[r2SCAN] Ti5HgB8 (Pmmm): computed band-gap energy = 0.0 eV